Within r2SCAN meta-GGA, a (100)-oriented MoTi4C4 surface (I4/m) (t_film = 13.5 Å) is found to have a surface energy γ of 2.66 J m-2. Cd6ZnTe7 (R3m) was studied in GGA-PBEsol, where its unit-cell parameter a equals 4.543 Å and its c-axis lattice parameter equals 78.13 Å. Within GGA-PBEsol, a neutral C interstitial in Ti8Sn (I4/mmm) (27-atom cell) is found to have a D(E) averaged from about 0.4 eV below to about 0.4 eV above E_F of 1.199 states/eV per atom. Within HSE06 hybrid DFT, neutral antisite Al on the B sublattice in Al3Ga2BN6 (R3) (relative to the pure elements, supercell of 48 atoms) is found to have an energy of formation of -1.62 eV.